DFT results

CSe2 (#205), at 1 GPa
functional: LDA
hole effective mass (harmonic mean over directions): 0.737 m_e

magnesium boride MgB4 (#62), (001)-plane biaxial strain: +1.2%
functional: mBJ
hole effective mass (harmonic mean over directions): 0.251 m_e